Pt5TlSi (P4/mmm) was studied in r²SCAN, where its elongation of the Wulff shape equals 1, its flatness of the equilibrium crystal habit equals 1.12, its surface area fraction of the dominant form on the equilibrium crystal shape equals 32.2 %, its average surface energy γ_avg of the Wulff particle equals 1.46 J m-2, its formation energy of a 5 nm nanoparticle equals -0.196 eV/atom and its sphericity of the Wulff shape equals 0.96. Within r²SCAN, FeCo4Ga (C2/m) is found to have an elongation of the Wulff shape of 1.02, a flatness of the equilibrium crystal habit of 1.01, an average surface energy γ_avg of the Wulff particle of 2.179 J m-2, a formation energy of a 5 nm nanoparticle of 0.086 eV/atom and a sphericity of the Wulff shape of 0.94. Hg2TeSe (R3m) was studied in r2SCAN+rVV10, where its elongation of the Wulff shape equals 1.09, its flatness of the equilibrium crystal habit equals 1, its surface area fraction of the dominant form on the equilibrium crystal shape equals 51 %, its average surface energy γ_avg of the Wulff particle equals 0.26 J m-2, its formation energy of a 5 nm nanoparticle equals -0.112 eV/atom and its sphericity of the Wulff shape equals 0.92. Within r²SCAN, Ruddlesden-Popper Sr3Fe2O6 is found to have an elongation of the Wulff shape of 1, a flatness of the equilibrium crystal habit of 1.18, a surface area fraction of the dominant form on the equilibrium crystal shape of 35 %, an average surface energy γ_avg of the Wulff particle of 0.89 J m-2, a formation energy of a 5 nm nanoparticle of -2.419 eV/atom and a sphericity of the Wulff shape of 0.91. Fe6Ga (R-3m) was studied in r²SCAN, where its elongation of the Wulff shape equals 1, its flatness of the equilibrium crystal habit equals 1.04, its average surface energy γ_avg of the Wulff particle equals 2.287 J m-2, its formation energy of a 5 nm nanoparticle equals 0.138 eV/atom and its sphericity of the Wulff shape equals 0.97. Sc5AsS4 (Immm) was studied in r2SCAN+rVV10, where its elongation of the Wulff shape equals 1.01, its flatness of the equilibrium crystal habit equals 1, its average surface energy γ_avg of the Wulff particle equals 0.828 J m-2, its formation energy of a 5 nm nanoparticle equals -1.911 eV/atom and its sphericity of the Wulff shape equals 0.81. LuNi4B (P6/mmm) was studied in r2SCAN+rVV10, where its elongation of the Wulff shape equals 1, its flatness of the equilibrium crystal habit equals 1.02, its surface area fraction of the dominant form on the equilibrium crystal shape equals 28.2 %, its average surface energy γ_avg of the Wulff particle equals 2.56 J m-2, its formation energy of a 5 nm nanoparticle equals -0.258 eV/atom and its sphericity of the Wulff shape equals 0.98. Within r2SCAN+rVV10, CdSnBi2 (I-42d) (remark: with most of the surface rearranged) is found to have an elongation of the Wulff shape of 1.04, a flatness of the equilibrium crystal habit of 1, a surface area fraction of the dominant form on the equilibrium crystal shape of 49 %, an average surface energy γ_avg of the Wulff particle of 0.45 J m-2, a formation energy of a 5 nm nanoparticle of 0.212 eV/atom and a sphericity of the Wulff shape of 0.97. LaPt8 (I4/mmm) was studied in r²SCAN, where its elongation of the Wulff shape equals 1, its flatness of the equilibrium crystal habit equals 1.05, its surface area fraction of the dominant form on the equilibrium crystal shape equals 27.1 %, its average surface energy γ_avg of the Wulff particle equals 1.24 J m-2, its formation energy of a 5 nm nanoparticle equals -0.143 eV/atom and its sphericity of the Wulff shape equals 0.97. Within r2SCAN+rVV10, TiCoGa5 (P4/mmm) is found to have an elongation of the Wulff shape of 1, a flatness of the equilibrium crystal habit of 1.06, an average surface energy γ_avg of the Wulff particle of 1.32 J m-2, a formation energy of a 5 nm nanoparticle of -0.181 eV/atom and a sphericity of the Wulff shape of 0.93. Within r2SCAN+rVV10, Hf4N5 (I4/m) is found to have an elongation of the Wulff shape of 1, a flatness of the equilibrium crystal habit of 1, a surface area fraction of the dominant form on the equilibrium crystal shape of 58 %, an average surface energy γ_avg of the Wulff particle of 1.72 J m-2, a formation energy of a 5 nm nanoparticle of -1.736 eV/atom and a sphericity of the Wulff shape of 0.85. Within r2SCAN+rVV10, Ba3Nb2O7 (I4/mmm) is found to have an elongation of the Wulff shape of 1, a flatness of the equilibrium crystal habit of 1.85, a surface area fraction of the dominant form on the equilibrium crystal shape of 47 %, an average surface energy γ_avg of the Wulff particle of 1.038 J m-2, a formation energy of a 5 nm nanoparticle of -3.003 eV/atom and a sphericity of the Wulff shape of 0.85.